Q: What does r2SCAN ΔSCF give for an O atom (of a hydroxyl; neighbours Zn at 2.08 Å (which has 4 O), Ga at 2.13 Å (5 O), In at 2.18 Å (5 O); H at 0.974 Å; 0.97 Å from the defect) at interstitial H (charge +1; as a hydroxyl; nearest metals Zn at 2.5 Å, Ga at 2.5 Å, In at 2.6 Å, In at 3.4 Å and In at 3.4 Å) in InGaZnO$_{4}$ in the amorphous state (remark: a learned potential made the glass; without the cell's charged background, about 0.2 eV higher per unit of positive charge)?
A: The oxygen 1s core-level binding energy minus its mean value in the film without defects is 1.52 eV.